DD-RSH-CAM run on GeAsSe [Pnna], interstitial P (remark: the guest may have taken a host atom's site) finished: distance from the P atom to its nearest neighbour, As (charge +3) = 2.37 Å, distance from the P atom to its nearest neighbour, As (charge +2) = 2.35 Å
HSE06 hybrid DFT run on CuAu-ordered Ga0.5Al0.5As, P_Al, alloy with an ordered atomic arrangement finished: distance from the P atom to its nearest neighbour, As (charge +2) = 2.37 Å, displacement of the P atom from the lattice site (charge +2) = 0.01 Å, distance from the P atom to its nearest neighbour, As (charge 0) = 2.34 Å, displacement of the P atom from the lattice site (charge 0) = 1.34 Å